First-principles data

HSE run on Cs2Na2Mg4As3P [I4mm] (remark: doubtful: it includes the strain energy of another functional's geometry) finished: energy of mixing from CsNaMg2P2 and CsNaMg2As2 in the P4mm structure = 6.097 meV/atom